DFT results

## am-InGaZnO₄, O atom (bonded to 1 In, 1 Ga and 1 Zn; 3.18 Å from the defect) at an O vacancy holding one H (charge -1; as H on metal; the missing O was bonded to 2 In, 1 Ga and 1 Zn; nearest metals In at 1.6 Å, In at 2.0 Å, Zn at 2.2 Å, Ga at 3.3 Å and Ga at 3.4 Å)
HSE06 on r2SCAN geometries results
remark: such values missed their lab check; a learned potential made the glass; metals trap two of the electrons, and in HSE06 such forms are almost never as stable as charge +1
¹⁷O quadrupolar coupling constant C_Q: 5.95 MHz